DFT results

Compound & Case & Theory & Deformation energy of the sheet [eV] \\
\hline
one Cd atom on free-standing pristine monolayer 1T-TiS2 & at the transition state for passing through & r2SCAN+rVV10 & 4.15 \\